DFT results

formula & case & theory & remark & result \\
\hline
aqueous cleavage of the Ge-Ge bond of GeH2-Ge on an edge of a ten-atom cage cut from germanium and capped with H, as on a (100) face (a cluster model of germanium) by HF2⁻ & 3 further explicit waters, etchant at 1 mol/L, direct path with no adduct & ωB97M-V/SMD//B3LYP-D4 & this method missed its lab check & electronic energy of the reactant complex relative to the separated reactants -31.2 kJ/mol; electronic energy of the intermediate relative to the separated reactants (with the bond broken and a new group on the center) 74.3 kJ/mol; electronic energy of the second transition state relative to the separated reactants (H transfer) 87.9 kJ/mol; electronic energy of the product complex relative to the separated reactants -11.3 kJ/mol \\
oxidative attack of aqueous HO2⁻ on the Si–Ge bond of the Si(GeH3)(SiH3)(OH)–GeH3 cluster model of SiGe & 3 further explicit waters, etchant at 1 mol/L, multistep oxidation & ωB97M-V/SMD//B3LYP-D4 & this method missed its lab check & electronic energy of the reactant complex relative to the separated reactants -72.9 kJ/mol; electronic energy of the first transition state relative to the separated reactants (Si-O forms) -46.8 kJ/mol; electronic energy of the intermediate relative to the separated reactants (adduct) -69.6 kJ/mol; electronic energy of the second transition state relative to the separated reactants (Ge-O forms, Si-Ge breaks, O-O breaks and H transfer) -45.4 kJ/mol; electronic energy of the product complex relative to the separated reactants -512.8 kJ/mol \\
the aqueous cleavage of the Ti-O bond of Ti(OH)3-OTi(OH)3 (a cluster model of TiO2) by acid hydrolysis with H3O⁺ & no further explicit waters, etchant at 1 mol/L, hydrolysis & ωB97M-V/SMD//B3LYP-D4 & this method missed its lab check; includes the metal's uptake of water; the metal may hold too few waters; with so few waters the separated reactants lie too high, so the etchant seems too reactive; forms with a further bridge, which can be much lower, were left out & electronic energy of the reactant complex relative to the separated reactants -96.2 kJ/mol; electronic energy of the transition state relative to the separated reactants (Ti-O breaks and H transfer) -29.7 kJ/mol; electronic energy of the product complex relative to the separated reactants -47.9 kJ/mol \\
the aqueous cleavage of the Si-Si bond of SiH(OH)-Si on an edge of a ten-atom cage cut from silicon and capped with H, as on a (100) face (a cluster model of silicon) by HF2⁻ with NH4⁺ & 3 further explicit waters, etchant at 1 mol/L, its parts already together, associative path & ωB97M-V/SMD//B3LYP-D4 & this method missed its lab check & electronic energy of the reactant complex relative to the separated reactants -40.0 kJ/mol; electronic energy of the first transition state relative to the separated reactants (Si-F forms and 2 H transfers) -9.8 kJ/mol; electronic energy of the first intermediate relative to the separated reactants (adduct) -25.5 kJ/mol; electronic energy of the second transition state relative to the separated reactants (Si-Si breaks) 1.1 kJ/mol; electronic energy of the second intermediate relative to the separated reactants (with the bond broken and a new group on the center) -9.8 kJ/mol; electronic energy of the third transition state relative to the separated reactants (2 H transfers) 5.6 kJ/mol \\
aqueous cleavage of the Si-O bond of SiF-O at a bridgehead of the cage Si(OSiH2O)3SiH (a cluster model of SiO2) by HF with H3O⁺ & 3 further explicit waters, etchant at 1 mol/L, its parts already together, associative path & ωB97M-V/SMD//B3LYP-D4 & this method missed its lab check & electronic energy of the reactant complex relative to the separated reactants -28.9 kJ/mol; electronic energy of the first transition state relative to the separated reactants (Si-F forms and H transfer) -12.0 kJ/mol; electronic energy of the first intermediate relative to the separated reactants (adduct) -22.5 kJ/mol; electronic energy of the second transition state relative to the separated reactants (H transfer) -20.3 kJ/mol; electronic energy of the second intermediate relative to the separated reactants (adduct) -26.5 kJ/mol; electronic energy of the third transition state relative to the separated reactants (Si-O breaks) -26.0 kJ/mol \\
breaking of the Sc-N bond in a cluster model of ScN, Sc(OH)F(H2O)-NHSc(OH)2(H2O), on reaction with F⁻ in the aqueous phase & 3 further explicit waters, etchant at 1 mol/L, a path on which the metal first binds the new group & ωB97M-V/SMD//B3LYP-D4 & this method missed its lab check; includes the metal's uptake of water; the metal may hold too few waters; forms with a further bridge, which can be much lower, were left out & electronic energy of the reactant complex relative to the separated reactants -158.1 kJ/mol; electronic energy of the first transition state relative to the separated reactants (Sc-F forms) -130.6 kJ/mol; electronic energy of the intermediate relative to the separated reactants (with the bond whole and a new group other than water on the metal) -181.0 kJ/mol; electronic energy of the second transition state relative to the separated reactants (Sc-N breaks and H transfer) -125.2 kJ/mol; electronic energy of the product complex relative to the separated reactants -230.7 kJ/mol \\
wet-etch step in which HF and H3O⁺ in water jointly break the Ti-O bond of the TiO2 cluster model Ti(OH)2F-OTi(OH)3 & 3 further explicit waters, etchant at 1 mol/L, its parts already together, a path on which the metal first binds the new group & ωB97M-V/SMD//B3LYP-D4 & this method missed its lab check; includes the metal's uptake of water; the metal may hold too few waters; forms with a further bridge, which can be much lower, were left out & electronic energy of the reactant complex relative to the separated reactants -139.8 kJ/mol; electronic energy of the first transition state relative to the separated reactants (Ti-F forms and H transfer) -101.7 kJ/mol; electronic energy of the intermediate relative to the separated reactants (with the bond whole and a new group other than water on the metal) -178.9 kJ/mol; electronic energy of the second transition state relative to the separated reactants (Ti-O breaks) -136.5 kJ/mol; electronic energy of the product complex relative to the separated reactants -139.8 kJ/mol \\
Hf(OH)3-NHHf(OH)3 + H3PO4 reaction in water (Hf–N cleavage, cluster model of an oxidized Hf nitride surface) & 3 further explicit waters, etchant at 1 mol/L, a path on which the metal first binds the new group & ωB97M-V/SMD//B3LYP-D4 & this method missed its lab check; includes the metal's uptake of water; the metal may hold too few waters; forms with a further bridge, which can be much lower, were left out & electronic energy of the reactant complex relative to the separated reactants -264.9 kJ/mol; electronic energy of the first transition state relative to the separated reactants (Hf-O forms) -246.8 kJ/mol; electronic energy of the first intermediate relative to the separated reactants (with the bond whole and a new group other than water on the metal) -306.8 kJ/mol; electronic energy of the second transition state relative to the separated reactants (Hf-O forms) -292.1 kJ/mol; electronic energy of the second intermediate relative to the separated reactants (with the bond whole and a new group other than water on the metal) -325.3 kJ/mol \\